Simulation summary

With r²SCAN+U shifted to the HSE06 gap, we obtain for CeCl6Pu [P-6, hexagonal] an optical absorption edge at 1 μm⁻¹ (direct transitions only) of 3.43 eV, a computed energy difference ΔE (absorption onset minus band gap) of 0.14 eV, an optical absorption edge at 10 μm⁻¹ (direct transitions only) of 6.43 eV, a direct-transition absorption coefficient α(589 nm) of 0.00 per μm and a limiting efficiency of a 0.5-micrometre-thick solar cell based on the direct absorption spectrum of 1.1 %.